Computed values

formula & system & theory & closest nonbonded H···H contact between adsorbate and surface [Å] \\
\hline
RuCp2 adsorbed on Si(111), with one CH3 on each top Si atom & coverage 0.87 per nm², intact & r2SCAN+rVV10 & 2.25 \\